DFT results

Formula; Space group; System; Method; Result
TaV2W2Si10; I4/mmm, tetragonal; Mo at the W position (Mo_W), 25% Mo-doped; r2SCAN; "a-axis length 3.185 Å; cell length c 39.30 Å; ⟨dNN⟩ (dopant site, 10-fold coordination) 2.613 Å; volume change per atom -0.022 %"
stannite copper zinc germanium sulfide; I-42m, tetragonal; Ti at the Zn position (Ti_Zn), 1 out of 5; r2SCAN; "a-axis length 5.315 Å; cell length c 10.58 Å; ⟨dNN⟩ (dopant site, 4-fold coordination) 2.327 Å; volume change per atom 0.861 %"